Y3Rh2Si2 (Pbcm) by r2SCAN => yttrium 4d density of states at the Fermi energy per eV per yttrium atom 0.61, rhodium 4d density of states at the Fermi energy per eV per rhodium atom 0.30, silicon 3p density of states at the Fermi energy per eV per silicon atom 0.25
NaBa3Eu3Si6O20 (Ama2) by r2SCAN => valence band effective density of states N_v at room temperature 4.8e+20 cm^-3, energy separation to the next valence band of the same spin 0.00 eV, E_VBM − E_VBM(opposite spin) 0.66 eV